- amorphous oxide with a metal composition of In:Ga:Zn = 1:1:2, O atom (bonded to 1 In, 2 Ga and 1 Zn at 1.85 to 2.31 Å), quenched, defect-free, sample ID 3: r2SCAN with semicore states (remark: such values missed their lab check; a learned potential made the glass) C_Q(¹⁷O) 3.29 MHz
- CH2F2 adsorbed on Ir(111), with a quarter layer of O in fcc hollows (2×2), coverage 0.98 per nm², intact: r2SCAN+rVV10 shortest F(adsorbate)-Ir(surface) bond length 2.62 Å, largest adsorption-induced change in C-F bond length 0.025 Å, largest adsorption-induced change in C-H bond length -0.002 Å
- gas-phase bond fission of GeHI<sub>2</sub> yielding GeHI + I: PBE0-D3(BJ)//ωB97X-D3(BJ) (remark: not checked against measurements) energy required to break the bond at T = 0 K 1.59 eV
- gaseous GaF2I, name: difluoroiodogallium: ωB97M-V//ωB97X-D3(BJ) (remark: not checked against measurements) adiabatic ionization energy 10.30 eV, adiabatic electron affinity 1.95 eV
- atomic Cl/Re(0001), clean surface, adsorbate density 0.95 nm^-2: RPBE shortest Cl(adsorbate)-Re(surface) bond length 2.55 Å
- InGaZnO<sub>4</sub> (amorphous), O atom (bonded to 1 Ga and 2 Zn; 3.16 Å from the defect) at an O vacancy holding one H (charge -1; as H on metal; the missing O was bonded to 1 Ga and 2 Zn; nearest metals Ga at 1.8 Å, Zn at 2.1 Å, In at 2.5 Å, Zn at 3.0 Å and Zn at 3.4 Å): LAK on r2SCAN geometries (remark: such values missed their lab check; a learned potential made the glass; metals trap two of the electrons, and in HSE06 such forms are almost never as stable as charge +1; includes a lasting rearrangement of the glass) C_Q(¹⁷O) 4.82 MHz
- F_O in amorphous In-Ga-Zn-O (In:Ga:Zn = 2:1:3): r²SCAN (remark: a learned potential made the glass; not checked against measurements) SD over sites of the energy of incorporation from ½F<sub>2</sub> into an existing oxygen vacancy (charge 0 before, +1 after, Fermi level at the conduction band edge) 0.48 eV
- the reaction SiClF* → SiCl* + F* on Si-terminated C54-TiSi2(111): harmonic transition-state theory on RPBE//rev-vdW-DF2 log10 of the forward rate constant in s⁻¹ at 200 °C 4.3, log10 of the forward rate constant in s⁻¹ at 300 °C 5.8, log10 of the forward rate constant in s⁻¹ at 400 °C 6.8, log₁₀(k_−1/s⁻¹), reverse step, per site with θ = 1 for each reacting adsorbate, T = 300 °C 8.2
- a bilayer of α-In2Se3 (fourfold side down) on α-In2Se3 (fourfold side up) in AcBbA BcCaB stacking, sites lettered from the bottom, anions in capitals, doped by two symmetric gates, carriers at 300 K, atoms held fixed: r2SCAN+rVV10 (remark: not checked against measurements) fractional carrier population of layer 1 from the bottom at a p-type doping of 3×10¹³ cm⁻² 0.50, fractional carrier population of layer 2 from the bottom at a p-type doping of 3×10¹³ cm⁻² 0.50, fractional carrier population of layer 1 from the bottom at a p-type doping of 1×10¹³ cm⁻² 0.50, fractional carrier population of layer 2 from the bottom at a p-type doping of 1×10¹³ cm⁻² 0.50, fractional carrier population of layer 1 from the bottom at a p-type doping of 0.3×10¹³ cm⁻² 0.49, fractional carrier population of layer 2 from the bottom at a p-type doping of 0.3×10¹³ cm⁻² 0.51
- O vacancy in the vicinity of the a-In<sub>3</sub>GaZn<sub>2</sub>O<sub>8</sub>/a-Al<sub>2</sub>O<sub>3</sub> interface, 5.1 Å into the amorphous Al2O3 from interface 2, total charge 0, reaction: the O vacancy + H2 → 2 H on its cations: HISS (remark: one path at one site in one model; not checked against measurements) formation energy of the initial state from the neutral site and gas-phase H<sub>2</sub> 0.74 eV, relative energy of the transition state (zero: separated neutral site and H<sub>2</sub> gas molecule) 1.75 eV, E<sub>FS</sub> − E(site⁰) − E(H<sub>2</sub>, gas) -0.10 eV
- YB12 (Fm-3m), r2SCAN structure: HSE06 + Boltzmann transport with a constant relaxation time (remark: the same calculation in r2SCAN missed its lab check on Hall coefficients for a constant mean free path) ordinary low-field Hall coefficient R<sub>H</sub> at 295 K (negative for electrons) -4.56 ×10⁻¹⁰ m³/C
- splitting of HCOOH* into co-products HCO* and OH* on the (111) face of copper: harmonic transition-state theory on r2SCAN+rVV10//rev-vdW-DF2 (remark: the same calculation in rev-vdW-DF2 missed its lab check on barriers) log10 of the forward rate constant in s⁻¹ at 200 °C 0.3, log10 of the forward rate constant in s⁻¹ at 300 °C 2.3, log10 of the forward rate constant in s⁻¹ at 400 °C 3.8, log₁₀(k_−1/s⁻¹), reverse step, per site with θ = 1 for each reacting adsorbate, T = 300 °C 7.1, log10 of the reaction probability per gas-surface collision at 300 °C -8.4
- all-amorphous Y<sub>2</sub>O<sub>3</sub>-on-SiO<sub>2</sub> stack, O atom (bonded to 4 Y at 2.21 to 2.25 Å; 1.3 Å into the amorphous Y2O3 from the interface) in a stack: r2SCAN ΔSCF on HSE06 geometries (remark: atoms' shifts narrowly missed their lab check; one small model of the interface) O 1s BE shift (reference: mean peak position inside the amorphous Y<sub>2</sub>O<sub>3</sub> film) 0.38 eV
- dissociative ionization of gaseous Mo(SiH<sub>3</sub>)F<sub>5</sub> to MoF<sub>5</sub>⁺ + SiH<sub>3</sub> + 2e⁻ by electron impact: PBE0-D3(BJ)//ωB97X-D3(BJ) (remark: not checked against measurements) thermodynamic threshold (T = 0 K) 10.96 eV
- polar orthorhombic (Pca21) Hf0.5Zr0.5O2 with Nb on 12.5% of the cation sites and compensating vacancies on 3.12% of the cation sites, stress-free, one quasi-random Zr14Hf13Nb4O64 cell, uniform polarization reversal through the tetragonal structure: PBEsol (remark: not checked against measurements; the tetragonal structure is no minimum here, so the path may pass by others) energy difference between the reversed and initial states at fixed dopant positions 5.3 meV per formula unit, P<sub>s</sub> along c (ΔP/2) 55.9 μC/cm2
- gas-phase DI channel e⁻ + MoSCl → 2e⁻ + MoS⁺ + Cl: ωB97M-V//ωB97X-D3(BJ) (remark: not checked against measurements) thermodynamic threshold (T = 0 K) 11.79 eV
- reaction TiCpNCl2* → TiCpNCl* + Cl* on N/Ti-terminated TiN(100): optB88-vdW//rev-vdW-DF2 (remark: the same calculation in rev-vdW-DF2 missed its lab check) intrinsic activation energy of the surface step, from the adsorbed reactant 0.54 eV
- gas-phase dissociative electron attachment e⁻ + AlMe(SH) → Al(SH)⁻ + CH3: ωB97M-V//ωB97X-D3(BJ) (remark: not checked against measurements) thermodynamic threshold (T = 0 K) 1.42 eV
- an O vacancy near the interface of Al2O3 on 4H-SiC(0001), 3.1 Å into the amorphous Al2O3 from interface 2, the C face, (000-1), of 4H-SiC against Al2O3, at a site bonded to 3 Al, Fermi level at the VBM of 4H-SiC, against O2 molecules: HSE06 (remark: one site in one model; a nearby site is lower; a lower state of another sort isn't counted; not checked against measurements) E<sub>f</sub> (q = 0) 5.46 eV
- the aqueous reaction HF + [BF2(OH)(OSiH3)]⁻ → [BF3(OH)]⁻ + SiH3(OH), undissociated molecules at 1 mol/L in pure water, no explicit solvent: LC-ωPBE-D3(BJ)/SMD//B3LYP-D4 (remark: ωB97M-V favors borates' fluorination far too much, to judge by measurements; the continuum hydrates HF too weakly; continuum solvation is poor at so high a charge) reaction Gibbs energy Δ<sub>r</sub>G at 25 °C -46.0 kJ mol⁻¹
- gaseous SnCl3I, name: trichloroiodotin: r2SCAN-D4//ωB97X-D3(BJ) (remark: not checked against measurements; probably a little low, as the bonds to iodine come out too short) vertical EA 1.56 eV, E(neutral) − E(anion) at the anion's equilibrium geometry 3.52 eV
- GeH(SiH<sub>3</sub>)F-H + H<sub>2</sub>O<sub>2</sub> reaction (aqueous Ge-H oxidation, cluster model of SiGe), extra explicit H2O: 3, etchant: 1 mol/L, reaction type: multistep oxidation: DLPNO-CCSD(T)/CBS//B3LYP-D4 plus ωB97M-V/SMD solvation (remark: this method missed its lab check; the change with temperature is unreliable; ωB97M-V's barriers for Ge and SiGe are far above those from measured etch rates) log10(k<sub>Eyring</sub>/s⁻¹) per bond at 80 °C with 1 mol/L etchant -10.4
- Me2NH/Ti(0001) (clean surface), adsorbed as the whole molecule, 0.84 per square nanometre: vdW-DF2 (remark: the same calculation in r2SCAN+rVV10 missed its lab check) adsorption energy, defined as E(adsorbate/surface) − E(surface) − E(free adsorbate) -1.15 eV
- aqueous ligand substitution [NbO(OH)3(H2O)2] + H4SiO4 → [NbO(H3SiO4)(OH)2(H2O)2] + H2O, ligand, in any protonation state: silicate: ωB97M-V/SMD//B3LYP-D4 with 12 explicit outer waters plus a DLPNO-CCSD(T) correction found without them (remark: not checked against measurements, and ωB97M-V/SMD's mean absolute error on binding constants is 1.8 log units) log K at 25 °C 2.9